Computed values

[HSE06 hybrid DFT] BaCaZn, (110) surface slab, ca. 11 Å thick, outermost barium exchanged for europium: density of states within about 0.2 eV of the Fermi energy = 0.776 states/eV per atom, spin polarization near EF = 1.59 %, max. atomic spin moment ms = 7.029 Bohr magnetons
[HSE06 hybrid DFT] (100)-oriented monoclinic Fe₂Pd₈Sb surface [#12], 20.0 Å slab: density of states within about 0.2 eV of the Fermi energy = 0.348 states/eV per atom, spin polarization near EF = -26.54 %, max. atomic spin moment ms = 3.765 Bohr magnetons
[r2SCAN meta-GGA] Ru₂Co₃, (001) surface slab, ~13 Å slab cut parallel to the {110} planes of the cubic parent structure: density of states within about 0.2 eV of the Fermi energy = 1.043 states/eV per atom, spin polarization near EF = -32.34 %, max. atomic spin moment ms = 2.012 Bohr magnetons
[HSE12s] Pd3CuGa2 [Ibam], (010) surface, 19.7 Å film (remark: doubtful): density of states within about 0.2 eV of the Fermi energy = 0.268 states/eV per atom
[vdW-DF2] (101̄1)-oriented mu-Nb₆Ni₇ surface, 12.4 Å slab: density of states within about 0.2 eV of the Fermi energy = 1.154 states/eV per atom
[MS-B86bl] La2Rh2Pd [P4/mbm]: density of states within about 0.2 eV of the Fermi energy = 0.441 states/eV per atom
[BEEF-vdW] tetragonal YZr₂Zn [#99]: density of states within about 0.2 eV of the Fermi energy = 1.139 states/eV per atom, ⟨vF⟩ = 2.130 10⁵ m/s
[HSE06 hybrid DFT] (112̄0)-oriented hexagonal Mg₃Ga surface [#187], 4.8 Å slab: density of states within about 0.2 eV of the Fermi energy = 0.341 states/eV per atom
[r²SCAN+rVV10] tetragonal Sc₂BiO [#129]: density of states within about 0.2 eV of the Fermi energy = 0.433 states/eV per atom
[rev-vdW-DF2] (001)-oriented orthorhombic V₃SiC surface [#62], 22.2 Å slab: density of states within about 0.2 eV of the Fermi energy = 0.712 states/eV per atom
[DFT (PBEsol)] SrMnSi, (100) film, about 10 Å thick (on the ordered crystal's own axes), with Ba for the outermost Sr: density of states within about 0.2 eV of the Fermi energy = 0.759 states/eV per atom, spin polarization near EF = -18.79 %, max. atomic spin moment ms = 2.374 Bohr magnetons
[HISS] (101̄1)-oriented trigonal dititanium nitride surface [#162], 12.9 Å slab: density of states within about 0.2 eV of the Fermi energy = 0.403 states/eV per atom
[HSE06 hybrid DFT] tetragonal Ba₄CuZn [#123]: density of states within about 0.2 eV of the Fermi energy = 0.961 states/eV per atom
[DFT (PBEsol)] Ti₄Ir₃, (101̄0) surface slab, ca. 13 Å thick, outermost titanium exchanged for zirconium: density of states within about 0.2 eV of the Fermi energy = 0.807 states/eV per atom
[HSE12s] (010)-oriented orthorhombic Sr₃Mg₂Au₃Sn surface [#38], 13.5 Å slab: density of states within about 0.2 eV of the Fermi energy = 0.557 states/eV per atom
[TASK] (100)-oriented orthorhombic ZrSbSe surface [#71], 5.6 Å slab (remark: doubtful): density of states within about 0.2 eV of the Fermi energy = 0.402 states/eV per atom
[r2SCAN meta-GGA] HfCu4Zn4 [I4/mmm], (100) surface, 8.4 Å film (remark: doubtful): density of states within about 0.2 eV of the Fermi energy = 0.298 states/eV per atom
[HSE06 hybrid DFT] W5Mo4 [I4/mmm], (100) surface, 14.1 Å film: density of states within about 0.2 eV of the Fermi energy = 0.633 states/eV per atom
[r²SCAN+SOC] (112̄0)-oriented trigonal Ti₃WAl₂C₂ surface [#156], 6.0 Å slab: density of states within about 0.2 eV of the Fermi energy = 0.552 states/eV per atom
[HSE06 hybrid DFT] (111)-oriented cubic Zr₃Sn surface [#221], 10.2 Å slab: density of states within about 0.2 eV of the Fermi energy = 0.870 states/eV per atom
[HSE03] (100)-oriented tetragonal BaMnP surface [#129], 7.5 Å slab: density of states within about 0.2 eV of the Fermi energy = 0.477 states/eV per atom, spin polarization near EF = -38.93 %, max. atomic spin moment ms = 3.286 Bohr magnetons
[DFT (PBEsol)] tetragonal TaNbIn [#107]: density of states within about 0.2 eV of the Fermi energy = 0.752 states/eV per atom, ⟨vF⟩ = 3.644 10⁵ m/s, G_Hill = 75.56 GPa, aggregate Young's modulus Y (VRH) = 194.4 GPa, elastic constant C11 = 221.4 GPa, elastic constant C12 = 156.0 GPa
[HSE06 hybrid DFT] tetragonal AgSnBi [#107]: density of states within about 0.2 eV of the Fermi energy = 0.351 states/eV per atom
[r²SCAN+SOC] (100)-oriented orthorhombic WRh₃ surface [#59], 6.5 Å slab: density of states within about 0.2 eV of the Fermi energy = 1.198 states/eV per atom
[DFT (PBEsol)] monoclinic Ba₂Ca₃Ag₂ [#12]: density of states within about 0.2 eV of the Fermi energy = 0.919 states/eV per atom
[r²SCAN+rVV10] (100)-oriented monoclinic CrRu₂ surface [#12], 9.3 Å slab: density of states within about 0.2 eV of the Fermi energy = 1.082 states/eV per atom
[BEEF-vdW] PtCoGe [P3m1], (11-20) surface, 6.1 Å film: density of states within about 0.2 eV of the Fermi energy = 0.839 states/eV per atom, spin polarization near EF = -41.44 %, max. atomic spin moment ms = 1.677 Bohr magnetons
[DFT (PBEsol)] (101̄0)-oriented hexagonal Mg₃Ir₂PdIn₃ surface [#189], 6.6 Å slab: density of states within about 0.2 eV of the Fermi energy = 0.488 states/eV per atom
[AM05] (100)-oriented orthorhombic Co₅Cu₂ surface [#71], 6.2 Å slab: density of states within about 0.2 eV of the Fermi energy = 1.172 states/eV per atom, max. atomic spin moment ms = 1.869 Bohr magnetons
[DFT (PBEsol)] (010)-oriented orthorhombic TiIr₂ surface [#65], 5.9 Å slab: density of states within about 0.2 eV of the Fermi energy = 1.052 states/eV per atom
[HSE06 hybrid DFT] (001)-oriented orthorhombic Zr₆N₂O surface [#58], 4.9 Å slab: density of states within about 0.2 eV of the Fermi energy = 0.428 states/eV per atom
[r2SCAN meta-GGA] (110)-oriented tetragonal PtAg₃Zn₄ surface [#123], 4.1 Å slab (remark: doubtful): density of states within about 0.2 eV of the Fermi energy = 0.364 states/eV per atom